Calculated properties

With r2SCAN+U, we obtain for Li₄MnO₁₂VW₂ in P1 a nearest-neighbour V–O distance of 1.68 Å, a nearest-neighbour W–O distance of 1.78 Å, a nearest-neighbour Mn–O distance of 1.91 Å and a nearest-neighbour Li–O distance of 1.97 Å.

Calculations on La2Pd2Cu in C2/m with r2SCAN meta-GGA yield a spectral position of the reflectivity minimum of 490 nm and a dip reflectivity R_dip of 42 %.

Calculations on V5FeIr4 in P4/mmm with r2SCAN meta-GGA yield a maximum ρλ over the transport axes of 26.3 ×10⁻¹⁶ Ω m² and a spin polarization P of the electric current of -5 %.

Calculations on CsCuIrBr6 in C2 with r2SCAN+rVV10 yield a m_n* at 2° to the bc-plane normal of 6.1 mₑ, an effective mass of electrons at an angle of 2° to the crystallographic c axis of 10 mₑ and an effective mass of electrons along the crystallographic b axis of 18 mₑ.

With r2SCAN meta-GGA, we obtain for BiNa₂S₃ in P1̄ a shortest S–S distance of 2.12 Å, a nearest-neighbour Bi–S distance of 2.53 Å and a nearest-neighbour Na–S distance of 2.70 Å.

Calculations on Ag₂BaSeSiTe₃ in P1 with r2SCAN+rVV10 yield a nearest-neighbour Si–Se distance of 2.28 Å, a nearest-neighbour Si–Te distance of 2.51 Å, a nearest-neighbour Ag–Se distance of 2.65 Å, a nearest-neighbour Ag–Te distance of 2.71 Å and a nearest-neighbour Ba–Se distance of 3.47 Å.

With r2SCAN meta-GGA, we obtain for ScRh2Sn2 in Pmmn a Sc 3d orbital occupancy per atom of 1.8, an occupied Sc 3d band centre relative to E_F of -2.42 eV, a Rh 4d orbital occupancy per atom of 8.5, an occupied Rh 4d band centre relative to E_F of -2.76 eV, a Sn 5s orbital occupancy per atom of 1.4 and an occupied Sn 5s band centre relative to E_F of -7.95 eV.

With r2SCAN meta-GGA, we obtain for Co₂Ni₂Pt₅ in C2/m a density of electronic states at ε_F of 0.80 per eV per atom.

Calculations on hexagonal Laves phase Cr₂Ta with r2SCAN meta-GGA yield a bulk elastic modulus of 260 GPa.

Calculations on LuYV2O8 in I-4m2 with r2SCAN meta-GGA yield a V 3d orbital occupancy per atom of 2.9, an occupied V 3d band center relative to the valence band maximum of -3.06 eV, an O 2p orbital occupancy per atom of 4.8 and an occupied O 2p band center relative to the valence band maximum of -1.99 eV.

With r2SCAN meta-GGA, we obtain for PdAg5 in Immm a reflectivity at 450 nm of 56 %, a reflectivity at 550 nm of 63 %, a reflectivity at 633 nm of 69 % and a reflectivity at 650 nm of 70 %.

Calculations on Sb-121 Mossbauer data on NiPt₃Sb₄Sr₂ in P4̄m2 with r2SCAN meta-GGA yield an average isomer shift relative to InSb of 0.63 mm/s.

With r2SCAN meta-GGA, we obtain for AgLaYZn in F4̄3m an Ag 4d orbital occupancy per atom of 9.7, an occupied Ag 4d band centre relative to E_F of -5.15 eV, a Zn 3d orbital occupancy per atom of 9.9 and an occupied Zn 3d band centre relative to E_F of -7.19 eV.

With r2SCAN+rVV10, we obtain for RbCdI₃·H₂O in Cc a Rb 4p orbital occupancy per atom of 6.0, an occupied Rb 4p band center relative to the valence band maximum of -9.46 eV, a Cd 4d orbital occupancy per atom of 10, an occupied Cd 4d band center relative to the valence band maximum of -7.54 eV, an O 2p orbital occupancy per atom of 5.0 and an occupied O 2p band center relative to the valence band maximum of -4.49 eV.

Calculations on Cu₂Ir₇LaY₂ in R3̄m with r2SCAN meta-GGA yield a main component V_zz of the EFG tensor at Cu of -5.51 ×10²¹ V/m², a Cu-site field-gradient asymmetry parameter of 0.00, a size of the Cu NMR quadrupolar coupling C_Q of 29.3 MHz and a position of the highest-frequency peak in the copper NQR spectrum of 14.6 MHz.

With r2SCAN meta-GGA, we obtain for Al₂AuHf in P4/mmm a L* of 76, an a* of 0.00, a CIELAB yellow-blue coordinate b* of 1 and a chroma C* of 1.